DFT results

r2SCAN meta-GGA gives FeNi2 (space group P-3m1) a DOS near E_F (about ±0.4 eV) of 0.845 states/eV per atom, a spin polarization near E_F of -67.18 % and a highest spin moment of any atom of 2.917 Bohr magnetons.

r2SCAN meta-GGA predicts that VNb4C2N3 (space group P3m1) has a DOS near E_F (about ±0.4 eV) of 0.480 states/eV per atom.

r2SCAN+SOC gives ordered Ta0.5Nb0.5Pd6Zn (space group I4/mmm) a DOS near E_F (about ±0.4 eV) of 0.435 states/eV per atom.

mTASK predicts that Al8InSr5 (space group R-3m) has a DOS near E_F (about ±0.4 eV) of 0.341 states/eV per atom.

r2SCAN meta-GGA gives a Pb substitutional on Cu (6-fold site) in Cu4BaP2 (space group R-3m) (1/16 substitution) a DOS near E_F (about ±0.4 eV) of 0.216 states/eV per atom.

mBEEF gives Ni6Nb2Ta5 (space group R-3m) a DOS near E_F (about ±0.4 eV) of 0.945 states/eV per atom.

HSE06 hybrid DFT gives a neutral O interstitial in Cu6Pt (space group R-3) (28 atoms per supercell) a DOS near E_F (about ±0.4 eV) of 0.210 states/eV per atom.

DFT (PBEsol) predicts that IrMoZrHf (space group F-43m) has a DOS near E_F (about ±0.4 eV) of 0.804 states/eV per atom.